Simulation summary

* initially bare wurtzite ZnO(10-10), then modified (O replaced by 2 F: 4.5 per nm²), recoil ejection of ZnF from the surface, kick along the outward normal to the group ZnF as a whole with ligands that it shared with its neighbours, which has 1 Zn-O, 4 Zn-F and 1 F-Zn bonds to the surface and whose Zn lies 0.88 Å below the highest atom, 1.34 nm² cell at 0 K: r2SCAN molecular dynamics (remark: not checked against measurements; may be off, as the trajectory didn't conserve energy well; it passes close to another atom; the threshold for a recoil of one of its atoms alone could be quite different) recoil threshold E_th, Zn removed as ZnF2 6.88 eV
* rearranged form of amorphous HfO2 with F, then modified (added HF: 1.7 per nm²), recoil ejection of H2O from the surface, H2O with 1 O-Hf bond to the surface given a translational kick straight out along the normal, its O starting 0.58 Å under the highest atom, in a 1.19 nm² cell at 0 K: r2SCAN molecular dynamics (remark: not checked against measurements; may be off, as the trajectory didn't conserve energy well; a learned potential made the glass; the threshold for a recoil of one of its atoms alone could be quite different) E_th for recoil ejection 1.64 eV, recoil-threshold to frozen-atom-removal energy ratio 0.92
* silicon (100) (clean p(2×2) asymmetric-dimer starting surface, HBr uptake 5.1 nm⁻²), recoil ejection of SiHBr from the surface, whole SiHBr group kicked along the outward surface normal, 2 Si–Si bonds to the surface, group's Si atom 2.12 Å below the topmost atom, 1.18 nm² cell, 0 K: r2SCAN molecular dynamics (remark: this method missed its lab check on differences between elements' cohesive energies; a weaker kick already tears the group apart; the threshold for a recoil of one of its atoms alone could be quite different) E_th for recoil ejection 10.1 eV, recoil-threshold to frozen-atom-removal energy ratio 2.36